Compound & Space group & Case & Functional & Remark & Result & expt. \\
\hline
LuTlTe$_2$ & R$\bar{3}$m, rhombohedral & - & r²SCAN+rVV10 & - & atomic volume 33.0 A^3/atom & - \\
Sc$_2$YLuO$_6$ & Pmn2$_1$, orthorhombic & - & r2SCAN & - & atomic volume 12.1 A^3/atom & - \\
Li$_2$B$_3$N$_3$Br$_2$ & P321, trigonal & wavelength: 1064 & crystal optics for second-harmonic generation (r²SCAN's bands, shifted to HSE06's gap) & - & optical anisotropy Δn (1064 nm) 0.183; minimum phase-matchable second-harmonic wavelength λ$_{SH}$ 251 nm & - \\
ReBeB2 & P-6m2 & - & r2SCAN & - & ρ 10.02 g cm⁻³; decomposition energy (negative if stable) 169 meV atom⁻¹; cohesion energy 6.13 eV per atom; electronic DOS g(E$_F$) 0.28 per eV per atom & - \\
VBiBa$_2$O$_6$ & Cmc2$_1$, orthorhombic & - & HSE06 & - & calculated band gap 4.03 eV & - \\
Zn$_2$CsSb$_2$ & I4/mmm, tetragonal & - & r2SCAN & - & ρ 5.52 g cm⁻³; decomposition energy (negative if stable) -13 meV atom⁻¹; cohesion energy 2.10 eV per atom; electronic DOS g(E$_F$) 0.22 per eV per atom & - \\
ε-Ag3Sn & Pmmn & - & r2SCAN & - & shear modulus G 26 GPa; Young modulus 72 GPa & Young's modulus = 78.9 GPa (nanoindentation) \\
Bi$_5$TiCe$_3$ & P6$_3$/mcm, hexagonal & - & r²SCAN+rVV10 & the magnetic order is undecided & magnetic moment 0.12 μB per atom & - \\
NbTaSe & P4/nmm, tetragonal & - & r²SCAN+D4 & - & ρ 10.27 g cm⁻³; decomposition energy (negative if stable) -9 meV atom⁻¹; electronic DOS g(E$_F$) 0.59 per eV per atom & - \\
ScCu$_2$S$_4$ & P$\bar{3}$m1, trigonal & - & r2SCAN & - & ρ 3.82 g cm⁻³; decomposition energy (negative if stable) -31 meV atom⁻¹; cohesion energy 4.36 eV per atom; electronic DOS g(E$_F$) 0.25 per eV per atom & - \\
Y$_2$NaPo$_3$ & P$\bar{3}$m1, trigonal & - & PBEsol & - & line resistivity at 8 nm linewidth and 300 K (square cross-section) 74.5 micro-ohm cm & - \\
PbSc$_3$N & Pm$\bar{3}$m, cubic & - & linear response in PBEsol & - & EPC constant λ 0.43 & - \\
Pt$_2$PaTh & P2$_1$/c, monoclinic & - & PBEsol & - & spin polarization P of the electric current (P < 0 for minority spin) 0.0 % & - \\
Re$_3$SnAs$_6$ & R$\bar{3}$m, #166 & element: Sn & r²SCAN+rVV10, harmonic & - & one-dimensional root-mean-square displacement of tin at 298 K from dispersion-corrected r2SCAN 0.063 Å & - \\
LiOs2Be7Si2 & P3m1 & - & r2SCAN & - & formation enthalpy -0.32 eV per atom & - \\
CaRe2Si2 & I4/mmm & - & PBEsol, from the Fermi surface & - & average plasma frequency 4.24 eV & - \\
SnCsP & P6$_3$mc, hexagonal & - & an independent-particle absorption spectrum (r²SCAN, shifted to HSE06's gap) & - & threshold energy hν for an absorption coefficient of 1 per micron 1.46 eV; IPA optical dielectric constant 8.59; calculated optical absorption edge minus bandgap 0.44 eV & - \\
Rh$_6$MnLi$_4$P$_6$ & Im$\bar{3}$m, cubic & - & a learned potential, quasi-harmonic to first order, on a structure that the potential relaxed and DFT didn't & - & α$_L$ (directional avg., 300 K, ML potential) 9.8 10⁻⁶/K; mean linear thermal expansion coefficient from 300 to 1000 K predicted by a machine-learning potential 10.8 10⁻⁶/K; average Grüneisen parameter at room temperature from a machine-learning potential 1.19; thermal pressure coefficient αK_T at room temperature (MLIP) 3.23 MPa/K; lattice thermal expansion coefficient (1/a)(da/dT) at room temperature with an ML potential 9.8 10⁻⁶/K; b-axis CTE at room temperature (ML potential) 9.8 10⁻⁶/K & - \\
ScHgCsI$_6$ & P2/m, monoclinic & - & rev-vdW-DF2 & - & magnetic moment 0.00 μB per atom & - \\
NaCs$_2$SbSe$_4$ & I$\bar{4}$2m, tetragonal & - & PBEsol & - & atomic volume 34.1 A^3/atom & - \\
KSbBr$_4$ & P2/c, monoclinic & - & r²SCAN+rVV10 with independent particles and HSE06's gap, where absorption reaches 1 per μm & by direct transitions alone, 0.17 eV above the indirect gap & threshold energy hν for an absorption coefficient of 1 per micron 3.72 eV & - \\
CaTaVO6 & P1 & - & r²SCAN+rVV10 & - & wavenumber of the strongest IR band 719 cm^-1; maximum IR mode intensity 1872 km/mol per formula unit; volume-normalised total infrared band strength 91.04 km/mol per Å³; IR intensity ratio I$_{max}$/ΣI 18 %; maximum zone-center phonon frequency without the nonanalytic correction 904 cm^-1 & - \\
LaPbNaI$_3$Br$_3$ & P3, trigonal & - & PBE & - & ρ 4.47 g cm⁻³; decomposition energy (negative if stable) 61 meV atom⁻¹; cohesion energy 3.16 eV per atom & - \\
Ag$_2$Ra & P6/mmm, hexagonal & wavelength: 633, thickness: 10 & r2SCAN & - & chroma C* 6; solar absorptance of a flat surface 42 %; luminous transmittance T$_{lum}$ at a film thickness of 10 nm 39 %; photon-energy span of the hyperbolic band 0.00 eV & - \\